DFT results

Calculations on a Cd (0001)/wurtzite-type ZnO (10−10) stack with r²SCAN+rVV10 yield an interfacial spacing d of 2.35 Å.
Calculations on a Co (0001)/Ca-terminated orthorhombic perovskite-type CaTiO3 (010) stack with r²SCAN+rVV10 yield an interfacial spacing d of 2.27 Å.
Calculations on a Hf (0001)/bixbyite-type Sc2O3 (110) stack with r²SCAN+rVV10 yield an interfacial spacing d of 1.18 Å.
With r²SCAN+rVV10, we obtain for a NiAl (110)/rhombohedral trifluoride-type AlF3 (10−10) stack an interfacial spacing d of 2.49 Å.